DFT results

We ran r2SCAN+rVV10 on RbPrSe<sub>2</sub> (R-3m) and found that its distance to the next valence band is 0.00 eV.

When Cu<sub>3</sub>MgScSe<sub>4</sub> (P-43m) is calculated with r²SCAN, the distance to the next valence band is 0.00 eV.

We ran r²SCAN on Fr<sub>2</sub>KSmF<sub>6</sub> (Fm-3m) and found that its distance to the next valence band is 0.00 eV.

We ran r²SCAN on SrCa2MgF8 (P2/m) and found that its distance to the next valence band is 0.00 eV.

We ran r2SCAN+rVV10 on Cs5Cu3I2Cl6 (Cmcm) and found that its distance to the next valence band is 0.00 eV.

We ran r²SCAN on AuGaS<sub>2</sub> (Pc) and found that its distance to the next valence band is 0.71 eV.

When Ba<sub>2</sub>ScHO<sub>3</sub> (I4mm) is calculated with r²SCAN, the distance to the next valence band is 0.17 eV.

When Ba2CaTe3 (P-3m1) is calculated with r2SCAN+rVV10, the distance to the next valence band is 0.03 eV.